Calculated properties

Calculations on BiSb3S6 in P2_1/m with G₀W₀@r²SCAN (with r²SCAN's spin-orbit coupling added) yield a calculated G0W0+SOC direct–fundamental gap difference of 0.09 eV.
With G₀W₀@r²SCAN (with r²SCAN's spin-orbit coupling added), we obtain for GaZn2AgSe4 in I-42m a calculated G0W0+SOC direct–fundamental gap difference of 0.00 eV.
With G₀W₀@r²SCAN (with r²SCAN's spin-orbit coupling added), we obtain for AlAcO3 in Pm-3m a calculated G0W0+SOC direct–fundamental gap difference of 0.00 eV.